Simulation summary

## zinc-blende SiGe (F-43m), B on Ge's site next to a vacancy of Si, an ordered alloy, net spin 1 μB at charge 0 and 2 μB at charge -1
DD-r2SCAN results
remark: the spin is unsure; such values missed their lab check
classical (Franck-Condon) emission energy for radiative electron capture at charge 0: 0.59 eV
vertical electron photoionization energy of the defect in charge state -1: 0.82 eV
vertical emission energy for recombination of a valence band hole with the defect in charge state -1: 0.28 eV
vertical optical transition energy for hole ionization at q = 0: 0.51 eV

## gas-phase dissociative ionization e⁻ + In(OMe) → In + OCH3⁺ (rearranged) + 2 e⁻
PBE0-D3(BJ)//ωB97X-D3(BJ) results
remark: not checked against measurements
thermochemical onset at 0 K: 10.60 eV

## bare Ru(0001), tetrakis(dimethylamido)hafnium adsorbed on a full inhibitor layer of methoxytrimethylsilane (bound by SiMe3(OMe) → SiC4H11O* + ½ H2; 2.5 per nm²), 1.57 nm² cell
r2SCAN+rVV10 results
remark: not checked against measurements
molecular E_ads, negative for exothermic adsorption: -0.74 eV

## a-InGaZnO4 (low density, 5.53 g/cc), O atom (neighbours Ga at 1.98 Å (which has 5 O), Zn at 2.03 Å (4 O), Zn at 2.07 Å (4 O), In at 2.17 Å (6 O); 2.48 Å from the defect) at interstitial H (charge 0; as H on metal; nearest metals Zn at 1.7 Å, Zn at 1.7 Å, Ga at 3.0 Å, Zn at 3.3 Å and In at 3.4 Å)
r2SCAN meta-GGA results
remark: a learned potential made the glass; the structure isn't a minimum in HSE06; this form is never the stable one in HSE06
oxygen-17 isotropic hyperfine coupling (HFC): -37.6 MHz
¹⁷O hyperfine principal value (smallest in magnitude): -19.7 MHz
¹⁷O hyperfine tensor eigenvalue of second-largest magnitude: -20.0 MHz
¹⁷O hyperfine tensor eigenvalue of greatest magnitude: -73.2 MHz

## gas-phase reaction WF6 + Si(OCH3)(OSiH3)3 → W(OSi(OSiH3)3)F5 + CH3F, second reactant: a molecular model of a methoxy group; surface modeled: silica
PBE0-D3(BJ)//ωB97X-D3(BJ) results
remark: not checked against measurements
enthalpy barrier at 298 K with respect to the free reactants on the singlet potential energy surface: 227.8 kJ mol⁻¹

## amorphous In-Ga-Zn oxide (In:Ga:Zn = 3:1:2), Zn atom (neighbours O at 1.90, 1.93, 1.98 and 2.00 Å; nearest metal In at 2.74 Å; 3.99 Å from the defect) at interstitial H (charge +1; as a hydroxyl; nearest metals In at 2.6 Å, In at 2.6 Å, In at 2.7 Å, Ga at 2.8 Å and Ga at 2.9 Å)
HSE06 ΔSCF on r2SCAN geometries results
remark: not checked against measurements; a learned potential made the glass; without the cell's charged background, about 0.2 eV higher per unit of positive charge
Zn 2p core-level binding energy shift relative to the Zn average in the defect-free film: -0.52 eV

## Ir(111), with a quarter layer of O in fcc hollows (2×2), C atom (in C6H5CoO; bonded to O and Co, and to 3 Ir of the surface) of reacted CoCp(CO)2 (split into C6H5CoO (on Ir) and CO (on Ir)), coverage 0.98 per nm²
RPBE ΔSCF on r2SCAN+rVV10 geometries results
remark: not checked against measurements; other products may be lower
C 1s core-level shift (CLS) referenced to gaseous CpCo(CO)₂ (C bonded to O and Co) after addition of the adsorbate-free substrate's work function: -1.48 eV

## Si–N bond cleavage in the silicon nitride cluster model Si(NHSiH3)3-NH2 by two HF molecules in aqueous solution, associative reaction path, 1 M etchant as a preformed complex, 3 added explicit waters
LC-ωPBE-D3(BJ)/SMD//B3LYP-D4 results
remark: this method missed its lab check; ωB97M-V's Si-N barriers are far below those from measured etch rates
free energy of activation ΔG_act (25 °C, max. rise from reactants or any prior minimum): 32.3 kJ mol⁻¹
per-bond log10 TST rate (rate in s⁻¹) for 1 M preassociated etchant at T = 25 °C: 7.1

## one Pt atom on free-standing monolayer 1H-MoTe2 with one Te vacancy in the upper face, where it lands from above
r2SCAN+rVV10 results
remark: this method missed its lab check
height above the mid-plane of the sheet: 1.53 angstrom

## amorphous Ta2O5 surface bearing 4.7 OH groups per nm², reaction O-H* + MoO2Cl2 → O-MoOCl2(OH)* at a full inhibitor layer of trimethoxy(propyl)silane (bound by Si(nPr)(OMe)3 + H* → SiC5H13O2* + CH4O; 1.6 per nm²), 1.27 nm² surface unit cell, gas-phase pressure of 10 Pa
transition-state theory on rev-vdW-DF2//r2SCAN+rVV10 results
remark: not checked against measurements; one patch of a glass that a learned potential made; the slab has a lower form; with estimated vibrations
lg(k/s⁻¹) for the reaction starting from the adsorbed state, 400 °C: 3.2

## amorphous mixed oxide of indium, gallium and zinc in the atomic proportions 2:1:1, O atom (bonded to 2 In and 1 Ga; 2.66 Å from the defect) at interstitial H (charge +1; as a hydroxyl; nearest metals In at 2.6 Å, In at 2.7 Å, In at 2.7 Å, Zn at 2.8 Å and Ga at 3.2 Å)
r2SCAN meta-GGA results
remark: such values missed their lab check; a learned potential made the glass
C_Q (e²qQ/h) of ¹⁷O: 3.70 MHz
asymmetry parameter η of the electric field gradient tensor: 0.60

## cyclo[CH(CH2CH3)CH2CH2CH2CH2CH2] adsorbed on Mo(110)
rev-vdW-DF2 results
maximum C-C bond length within the adsorbate: 1.53 angstrom

## gaseous MnBr(CO)2⁻, quartet, anion of: bromodicarbonylmanganese
ωB97M-V//ωB97X-D3(BJ) results
remark: the doublet is spin-contaminated, so the true gap may differ much; a ground state's spin is unsure; spin-contaminated
electronic energy of the doublet relative to the quartet: 0.37 eV

## the reaction Rh(hfac)(CO)2* + O* → Rh(CO)2* + CF3C(O)2CHC(CF3)O* on Rh(211), hfac: hexafluoroacetylacetonate
harmonic transition-state theory on r2SCAN+rVV10//rev-vdW-DF2 results
remark: the same calculation in rev-vdW-DF2 missed its lab check on barriers; the path may rise further; the barrier may be too low, as DFT didn't follow the whole path; a much lower path may exist; only an estimate, as no saddle converged; the slab's lower magnetic state isn't used
base-10 logarithm of the per-site forward rate constant in s⁻¹ at 200 °C and unit coverages: -1.5
base-10 logarithm of the per-site forward rate constant in s⁻¹ at 300 °C and unit coverages: 0.8
base-10 logarithm of the per-site forward rate constant in s⁻¹ at 400 °C and unit coverages: 2.5
log10 of the backward rate constant in site⁻¹ s⁻¹ at 300 °C and unit coverages: 3.7

## interstitial hydrogen near the Si(001)/SiO2 interface (model 2), 0.4 Å into the Si from interface 2, bonded to 2 Si at charge +1, bonded to 1 Si at charge -1, Fermi level at the VBM of Si, against H2 molecules
HSE06 hybrid DFT results
remark: one site in one model; not checked against measurements
ΔE_f, charge state 0: 1.23 eV
ΔE_f, charge state -1: 2.02 eV

## pristine m-HfO2(001), ordered monolayer of the phosphonic acid C6H7O3P (R-PO(OH)2 → RPO3H* + H*, R = phenyl, H* on a surface anion)
optB88-vdW on rev-vdW-DF2 geometries results
remark: not checked against measurements; a small difference, which magnifies errors; at one density or more, includes a rearrangement of the surface; at one density or more, protons moved, so the layer isn't quite the equation's product
grafting energy per additional molecule between grafting densities of 2.53 and 3.79 nm⁻² (negative = favourable): -3.4 eV

## supported ruthenium cluster of 4 atoms on uncovered CoSi2(111) (Si-Co-Si trilayer-terminated), lowest-lying isomer found, unreacted with the support
RPBE results
remark: the same calculation in r2SCAN+rVV10 missed its lab check; the flat form isn't level
per-atom dissociation energy of the supported cluster into isolated adatoms: -0.30 eV
excess energy per atom relative to the bulk metal: 0.12 eV
binding energy per atom relative to free atoms (positive = bound): 5.86 eV

## zirconium disilicide (No. 63), V_Si
r2SCAN + transition-state theory with r2SCAN vibrations results
remark: this method missed its lab check on diffusion in compounds
log₁₀ of the defect's own diffusivity parallel to b (cm²/s, not multiplied by defect concentration) at 300 °C: -15.1

## Si(001)(2×1)-H, band of the bend of GeH bonded to two Si (the lower in wavenumber of 2 such; one mode per cell) at the reacting site after the step H* + H* → H2(g) (with both atoms from the first of two neighbouring top atoms that aren't dimerised (SiH-H and GeH-H); each site atom also has an outer H), cell area 2.4 nm²
r2SCAN+rVV10 results
remark: the product may have lower forms
harmonic frequency ω: 490 cm⁻¹
harmonic wavenumber after deuteration (H → D): 347 cm⁻¹

## the reaction Al(CH3CH(CH2)CH3)(CH2CHCH2)* → Al(CH2CHCH2)* + CH3CH(CH2)CH3* on Al/Rh-terminated RhAl(110)
optB88-vdW//rev-vdW-DF2 results
remark: the same calculation in rev-vdW-DF2 missed its lab check
forward activation barrier from the adsorbed reactant: 0.84 eV

## pristine W(110), reaction Hf(NMe2)4 → Hf(NMe2)3* + NMe2* (Hf(NMe2)4 = tetrakis(dimethylamido)hafnium) at a full inhibitor layer of p-toluidine (bound by toluidine → C7H8N* + ½ H2; 2.0 per nm²), 1.48 nm² supercell
r2SCAN+rVV10 results
remark: not checked against measurements; other bonds change too; the inhibitors move aside, over an unknown barrier
reaction energy to the adsorbed products, relative to the separated reactants: -0.41 eV

## NO on the Al/Ir-terminated (110) surface of IrAl
detailed balance with unit sticking on r2SCAN+rVV10//rev-vdW-DF2 results
remark: the same calculation in rev-vdW-DF2 missed its lab check on binding energies
log10 of the desorption rate constant in s⁻¹ at 200 °C: -4.6
log10 of the desorption rate constant in s⁻¹ at 300 °C: -1.0
log10 of the desorption rate constant in s⁻¹ at 400 °C: 1.4

## SiMe3(NMe2) adsorbed on bare β-Mo2N(001), coverage 0.69 per nm², intact
rev-vdW-DF2 results
remark: the same calculation in r2SCAN+rVV10 missed its lab check; the surface is metastable, as it has a lower form
adsorption energy (negative if bound): -1.37 eV

## reaction of OH⁻ with the SiGe oxide model cluster Ge(OH)3-OSiH3 in water that breaks the Ge–O bond, 3 extra explicit H2O, [etchant] = 1 M, associative alternative to the lowest pathway found
ωB97M-V/SMD//B3LYP-D4 results
remark: this method missed its lab check
free energy of activation ΔG_act (25 °C, max. rise from reactants or any prior minimum): 34.1 kJ mol⁻¹

## cubic yttrium sesquioxide, lithium diffusing interstitially, path: the lowest for long-range travel, charge +1
DFT (PBEsol) results
remark: not checked against measurements
diffusion energy barrier: 0.77 eV
activation volume for migration (positive when the barrier increases with pressure): -2.6 Å^3
rate of change of the diffusion barrier with equibiaxial tensile strain in the (001) plane: 24 meV/%
min. dE_m/dε over orientations (uniaxial stress ∥ [110], tensile ε > 0): -2 meV/%
maximum strain derivative of the migration barrier over orientations, uniaxial stress along [110] (tensile strain positive): 21 meV/%

## gas-phase reaction Ti(C5Me5)(OtBu)3 → Ti(C5Me5)(OtBu)2 + OtBu
ωB97M-V//PBE0-D3(BJ) results
remark: not checked against measurements
bond strength as the dissociation enthalpy at T = 298 K: 351.3 kJ mol⁻¹
Gibbs energy change on reaction at 298 K and 1 bar: 287 kJ mol⁻¹
Gibbs energy change on reaction at 500 K and 1 bar: 242 kJ mol⁻¹
Gibbs energy change on reaction at 700 K and 1 bar: 198 kJ mol⁻¹

## reaction CH3C(CH2)NC(CH3)NC(CH2)CH2* + O* → CH3C(CH)NC(CH3)NC(CH2)CH2* + OH* on the Cu(111) surface
harmonic transition-state theory on optB88-vdW//rev-vdW-DF2 results
remark: the same calculation in rev-vdW-DF2 missed its lab check on barriers
base-10 logarithm of the per-site forward rate constant in s⁻¹ at 200 °C and unit coverages: 5.4
base-10 logarithm of the per-site forward rate constant in s⁻¹ at 300 °C and unit coverages: 6.7
base-10 logarithm of the per-site forward rate constant in s⁻¹ at 400 °C and unit coverages: 7.6
log10 of the backward rate constant in site⁻¹ s⁻¹ at 300 °C and unit coverages: 5.9

## F interstitial in amorphous In-Zn-O (In:Zn = 1:1), at a site where it rests at charge -1 as a fluoride ion, with F bonded to Zn at 2.18 Å, In at 2.22 Å, In at 2.36 Å, In at 2.46 Å, Fermi level at the conduction band minimum, against ½F2
HSE06 hybrid DFT results
remark: a learned potential made the glass; not checked against measurements; one site in one model
ΔE_f (charge -1): -3.16 eV

## HfSiO4 on Si(001), O atom (bonded to 1 Si at 1.61 Å and 1 Hf at 1.98 Å with an angle of 148°; 5.4 Å into the amorphous HfSiO4 from the interface) in a stack
HSE06 ΔSCF results
remark: atoms' shifts narrowly missed their lab check; one small model of the interface
O 1s core-level shift with respect to the mean binding energy in the a-HfSiO4 interior: -0.59 eV

## interstitial H in amorphous Ga2O3, 180-atom sample no. 3, Fermi level at the conduction band minimum, against ½H2
r2SCAN meta-GGA results
remark: a learned potential made the glass; the activation energy is too high, to judge by measurements
formation plus migration energy for long-range diffusion, from the lowest-energy site, charge state +1: 0.93 eV

## self-trapped-hole peroxide state (q = +2) in a-In-Ga-Zn-O with In:Ga:Zn = 3:2:1, on atoms within a few Å of an O site at the top of the valence band, originally bonded to Zn at 1.90 Å, Ga at 1.90 Å, Zn at 1.97 Å, In at 2.18 Å
HSE06 hybrid DFT results
remark: a learned potential made the glass; not checked against measurements, and a related check on crystals missed; a single hole may be bound too weakly; one site in one model; includes a lasting rearrangement of the glass
effective correlation energy U_eff: -0.31 eV

## Ta (Im-3m), free-standing 0.23 nm thick (110) film, 1 atomic layer, 300 K, current along [1-1-1]
PBEsol + non-self-consistent spin-orbit coupling on rescaled r2SCAN geometries results
remark: not checked against measurements
Sharvin conductance per unit width: 5.56 G₀/nm
ballistic electrical conductance divided by cross-section area: 1.85 ×10¹⁵ S/m²
(G_bal/A)/(G_bal/A)_bulk: 1.02
ratio of electrical conductivity to that of the bulk for a common constant relaxation time: 1.09